Formula	Space group	Functional	CBM effective mass [mₑ]
C16H11Cl3O5	P-1	r²SCAN+rVV10	2.90